O vacancy with Mg in place of Hf beside it near the interface of monoclinic HfO2(001) on amorphous SiO2, 0.2 Å into the monoclinic HfO2 from interface 1
functional: HISS
remark: one site in one model; the defect moves or rebonds away from this site; a nearby site is lower; a lower state of another sort isn't counted; involves a charge at which the stack's own anions bond to each other; the same calculation in HSE06 missed its lab check
defect level (+2/0) measured from the valence band edge of monoclinic HfO2: 2.49 eV